First-principles data

[vdW-DF2] orthorhombic TaTi3CN (No. 38) (remark: doubtful: it includes the strain energy of another functional's geometry): E_form = -0.9 eV atom⁻¹